DFT results

[r2SCAN] PaP2 in P4/nmm, v_Pa^0 defect, 24 atoms/cell: DOS within ~0.4 eV of EF = 0.527 states/eV per atom
[PBEsol] Ca2AuGa in Amm2: lowest optical phonon frequency at Γ (imaginary shown as negative) = 85.70 cm⁻¹